Computed values

Crystal, Space group, Theory, Atomic volume [Å³/atom]
LuScNb2Si2, P21/m, PBEsol, 18.6